First-principles data

We ran LDA on Hf$_4$AuZnC$_2$ [P-6m2] and found that its density of states within about 0.2 eV of the Fermi level is 0.587 states/eV per atom.
We ran PET-OMat-S (machine-learned potential) on RuCo$_3$Cu [R3m] and found that its bulk modulus is 188 GPa.
When NaGaTe2 [P-4m2] (in the AgGaTe2 lattice) is calculated with mBEEF, the median energy of the optical transitions is 4.875 eV.
When TiFePt$_2$ [I4/mmm] is calculated with PBEsol (remark: without LO-TO splitting), the top optical phonon is 254 cm-1.
When KCaTa$_2$O$_6$ [Fm-3m] (keeping the KBaTa$_2$O$_6$ lattice) is calculated with r2SCAN, the mean distance to the nearest neighbour is 2.191 Å and the mean distance from the Ca site to its 12 nearest neighbours is 2.862 Å.
When CsScMnI$_6$ [P312] ((0001)-plane biaxial strain: +3%) is calculated with HSE06, the computed band gap is 3.16 eV.
We ran PBEsol on Ag$_3$InAl$_2$Se$_6$ [I-4] (under 6 GPa pressure) and found that its mean electron mass is 0.11 m_e.
When Na$_2$AgAuTe$_2$ [P-6m2] is calculated with PBEsol, the elastic constant C33 is 23.24 GPa, the elastic constant C44 is 7.37 GPa, the Poisson's ratio (Hill average) is 0.335, the longitudinal speed of sound in a polycrystal is 2.784 km/s, the transverse speed of sound in a polycrystal is 1.386 km/s and the elastic Debye temperature is 156.5 K.